Calculated properties

DFT (PBEsol) run on Ti-site co-substituted SrTiO3 perovskite (1 Sc + 1 Nb, 4-f.u. cell), lowest arrangement found, stress-free, space group P1, pseudocubic axes a ≤ b ≤ c (remark: the same calculation in r2SCAN+rVV10 missed its lab check; functionals disagree on how polar it is; the cell is polar, so this may be a frozen ferroelectric's response; omits the quantum motion that keeps real SrTiO3 non-polar) finished: wavenumber of the soft transverse optical phonon polarised along a = 112 cm^-1, soft-mode wavenumber along b = 31 cm^-1, c-axis soft-mode frequency = 50 cm^-1, fractional soft-mode contribution to ε_ion along a = 0.10, proportion of the ionic dielectric response along b arising from the soft phonon = 0.12, Δε_soft/ε_ion along c = 0.16
rev-vdW-DF2 run on the reaction cyclo[C(CH(CH3)2)CHCH2C(CH3)CHCH]* → cymene* + H* on Ru(10-11), cymene: p-cymene (remark: not checked against measurements) finished: reaction energy E_rxn, non-interacting separate adsorbates = -0.78 eV